Calculated properties

fluorinated rutile SnO2(110), with 4.7 terminal F and 4.7 bridging F per nm², etch step *SnF + *O + HF(g) + HF(g) → *SnF-F + *O-H + HF(g) (HF splitting its H-F bond over SnF and O, with a second HF as the proton's relay), periodic slab with a lateral area of 1.29 nm²; RPBE//r2SCAN+rVV10 (remark: not checked against measurements; a higher saddle may lie on the way; other bonds change too; sensitive to the slab's thickness; the product isn't quite the equation's; the saddle covers only a later part of the step; the saddle covers only part of the step); E(TS) − E(adsorbed products) 0.09 eV
As DB with one Al, one Ga and one In back bond near the Al₂O₃/As-terminated In₀.₅Ga₀.₅As(001) interface, 1.1 Å into the In0.5Ga0.5As from interface 1, the upper As-terminated (001) face of In0.5Ga0.5As against Al2O3, total charge -1, reaction: As-H + H in a bond of the channel → bare As + H2; r²SCAN (remark: one path at one site in one model; the bonds that change differ from those named; the H2 is bound to the site; the end is hardly a minimum; not checked against measurements); reverse barrier 0.01 eV; ΔE = E_final − E_initial 1.21 eV